Calculated properties

HSE06 predicts that Ca2AlGeAs (P21/m) has a shortest distance between two atoms of 2.522 Å.

HSE06 gives CuSn₄ (No. 125) a computed band gap of 0.00 eV.

r²SCAN gives Ti2Nb2C3 (C2/m) a density of states within about 0.2 eV of the Fermi level of 0.358 states/eV per atom.

mBEEF gives a barium substitutional on strontium in SrIn₂SnO₆ (No. 146) (site fraction 1/4) (remark: doubtful: it includes the strain energy of another functional's geometry) a substitution energy of 0.51 eV.

HSE06 gives the (101̄0) surface plane of Pd₆SnSb₂ (No. 189) (19.3 Å thick film) (remark: doubtful: it includes the strain energy of another functional's geometry) a surface energy of 1.02 J/m².

PBEsol predicts that the (001) surface plane of cubic Zr₂C (7.0 Å thick film) has a density of states within about 0.2 eV of the Fermi level of 0.752 states/eV per atom.

HSE06 gives a neutral V vacancy (site 2 of 4) in V15Al (Pm-3m) (32-atom cell) a density of states within about 0.4 eV of the Fermi level of 0.920 states/eV per atom.

r²SCAN predicts that Sr₂CaSnTe₄ (No. 10) has a computed widest gap near the Fermi level of 2.038 eV and a computed gap between filled and empty levels of 2.038 eV.

r2SCAN-L predicts that a neutral Mn vacancy in Ta2Mn (I4/mmm) (27-atom cell, Ta-rich) (remark: doubtful: it includes the strain energy of another functional's geometry) has a defect formation energy of 1.71 eV.

TASK predicts that the (001) surface plane of BaAg₂HfSe₄ (No. 23) (12.8 Å thick film) has an electron affinity of 2.90 eV.

PBEsol predicts that the (010) surface plane of SnPtS₂Te₂ (No. 44) (7.8 Å thick film) has a computed band gap of 0.39 eV.

PBEsol gives AgAuInBSe₄ (No. 82) a volume of 22.7 Å³ per atom.

AM05 predicts that Sc2AgAuAl2 (P3) (remark: doubtful: it includes the strain energy of another functional's geometry) has an energy of mixing from ScAuAl and ScAgAl in the P-62c structure of -0.303 meV/atom.

LDA predicts that α-CuInSe₂ has an energy of formation of -0.42 eV per atom. As measured, CuInSe2 (I-42d) has a formation enthalpy of -200 kJ/mol.

vdW-DF2 predicts that a sheet of CuZnBi (Cmcm) (1 layer) (remark: doubtful: the k-mesh, or the interpolation on it, may be too coarse) has a cleavage energy of 0.27 J/m².

HSE06 gives the (112̄0) surface plane of NiAuSnSb (No. 156) (8.2 Å thick film) a density of states within about 0.2 eV of the Fermi level of 0.438 states/eV per atom.

r2SCAN+SOC gives the (11-20) surface of Ag6InAl (R-3) (7.6 Å film) a work function of 4.27 eV.

rVV10 gives an arsenic substitutional on tantalum (site 2 of 2) in 6R-TaSe₂ (site fraction 1/8) a density of states within about 0.4 eV of the Fermi level of 0.393 states/eV per atom.

r²SCAN gives the (101) surface plane of Nb₃B₂ (No. 127) (8.7 Å thick film) a density of states within about 0.2 eV of the Fermi level of 0.537 states/eV per atom.

HSE06 gives the (110) surface plane of Ti₃WNi₂ (No. 123) (8.7 Å thick film) (remark: doubtful: it includes the strain energy of another functional's geometry) a surface energy of 2.26 J/m².

PBEsol predicts that CaCu2AsP (P3m1) has a density of states within about 0.4 eV of the Fermi level of 0.573 states/eV per atom.

PBEsol gives ordered Pd₄Se₀.₅S₀.₅ (No. 81) a density of states within about 0.4 eV of the Fermi level of 0.576 states/eV per atom and an energy of mixing from Pd4Se and Pd4S in the P-421c structure of 0.359 meV/atom.

r²SCAN gives a neutral gallium-on-iridium antisite defect (9-fold site) in Y₄Ir₄Ga (No. 12) (27-atom host supercell) a density of states within about 0.4 eV of the Fermi level of 0.597 states/eV per atom.

r²SCAN gives Fe₂Co₃PtNi₂ (No. 65) a volume of 11.7 Å³ per atom.

PBEsol gives Ti₈Al₂C₃N₃ (No. 164) a density of states within about 0.4 eV of the Fermi level of 0.319 states/eV per atom.

PBEsol gives a silver substitutional on rhodium in Rh₂Pd₁₃ (No. 2) (site fraction 1/4) a lattice constant a of 4.739 Å, a lattice constant b of 6.129 Å, a lattice constant c of 8.208 Å, a mean distance from the doped site to its 12 nearest neighbours of 2.751 Å and a change in volume per atom of 0.673 %.

MS-B86bl gives a bismuth substitutional on zirconium in ordered Zr₀.₅Ti₀.₅Se₂ (No. 10) (site fraction 1/4) a density of states within about 0.4 eV of the Fermi level of 0.278 states/eV per atom.

HLE17 predicts that SrVCoP₂ (No. 119) has a net moment of 0.51 μB per atom.

r²SCAN predicts that the (311) surface plane of L12 VIr₃ (6.9 Å thick film) has a density of states within about 0.2 eV of the Fermi level of 0.992 states/eV per atom.

r2SCAN+SOC gives the (010) surface plane of Sr₂AlGeP (No. 11) (4.2 Å thick film) (remark: doubtful: it includes the strain energy of another functional's geometry) a surface energy of 0.61 J/m².

r²SCAN gives Y₄HfN₅ (No. 87) a density of states within about 0.2 eV of the Fermi level of 0.136 states/eV per atom.

HSE06 gives the (010) surface plane of Ca₃Zn₂As₄ (No. 12) (4.1 Å thick film) an ionization potential of 4.08 eV.